First-principles data

1. Au2ZnGa3 [P42/mcm]: GGA-PBEsol atomic volume 19 A^3/atom
2. gold molybdenum oxide (Au2Mo2O7) [#2]: GGA-PBEsol (remark: doubtful) mean electronic dielectric constant ε∞ 7.684, direction-averaged n(0) 2.772
3. CuAg5Sn2 intermetallic [#6]: PET-OMat-S (machine-learned potential) formation energy from the elements 0.0 eV atom⁻¹
4. titanium cadmium iodide (Ti2CdI4) [#12], under biaxial strain of -0.8% in the (001) plane: r²SCAN atomic volume 35 A^3/atom
5. zirconium titanium palladium silicide (ZrTiPd2Si2) [#82]: PET-OMat-S (machine-learned potential) isotropic shear modulus μ (Hill approximation) 24.97 GPa, VRH-averaged elastic modulus E 70.13 GPa, maximum phonon frequency at Γ (simulation cell) 293.4 cm-1, total energy minus that of the P-4m2 configuration in which 100% of pairs are unlike 420.3 meV per atom, Hill-averaged Poisson ratio 0.404, speed of sound (longitudinal, polycrystalline) 5.040 km/s
6. Ba2CdSeO6 [#225]: vdW-DF3-opt2 speed of sound (longitudinal, polycrystalline) 5.521 km/s, S-wave velocity of the polycrystalline material 3.070 km/s, Debye characteristic temperature from elastic data 423.7 K
7. alpha-beryllium iodide [#72]: r2SCAN+D3(BJ) me* 0.88 m₀
8. MnFe2PtPd2 intermetallic [#99], using the MnFe2PtNi2 cell parameters: HSE03 theoretical bandgap energy 0.0 eV
9. hafnium zirconium gallium antimonide (HfZr5GaSb2) [#38], under biaxial strain of -1% in the (001) plane: LDA electronic density of states near the Fermi level (within about 0.2 eV) 0.349 states/eV per atom
10. cadmium metaborate [#87], -3.6% strain along the [001] axis, no transverse cell relaxation: HSE mean nearest-neighbour distance 1.572 Å, shortest B nearest-neighbour distance 1.463 Å, maximum first-shell bond length around boron 1.463 Å
11. C2BrNO [#2], using the C2ClNO cell parameters: evGW0@r2SCAN theoretical min. direct gap 6.222 eV
12. Ag4Ga4SeSTe6 [#6], using the In4Ga4SeSTe6 cell parameters: BEEF-vdW electronic density of states near the Fermi level (within about 0.4 eV) 0.316 states/eV per atom
13. nickel selenite [#62]: HSE (remark: not the ground state; doubtful) me* 1.31 m₀
14. Co2Ga2Se5 [P-3m1], at 1.5 GPa: HSE06+SOC maximum atom-resolved spin moment 1.371 μB, magnitude of the largest atomic orbital magnetic moment 0.135 μB
15. Ti2WAl2 intermetallic [#12], under 10 GPa pressure: HSEsol atomic volume 15 A^3/atom
16. VCo2Pb intermetallic [#139], using the VCo2Ge cell parameters: LDA net magnetization 0.3 μB per atom